C2GeMg3Ni9 (P-3m1, #164) / r2SCAN / unscreened Drude plasma frequency ħω_p 2.74 eV / minimum unscreened plasma energy over polarizations 2.60 eV / lowest plasmon frequency 16.43 eV / quasi-static Q_LSPR (−ε1/ε2) at 633 nm 0.48 / αs (opaque sample) 40 % / visible transmittance T_vis at a film thickness of 10 nm 35 %